Simulation summary

| Formula | Symmetry | Case | Functional | Mean density of states in a window of roughly ±0.4 eV centred on EF [states/eV per atom] |
|---|---|---|---|---|
| ZrWTi3C5 | R3m | Lu substituting for Zr, 1 in 4 | SOGGA | 0.264 |